Calculated properties

When CuNCO [Cm, no. 8] is calculated with r2SCAN+rVV10, the mean electron effective mass is 1.35 electron masses. We ran DFT-PBEsol on RbHgCO$_{3}$F [P$\bar{6}$m2, no. 187] and found that its volume is 15.2 Å³ per atom.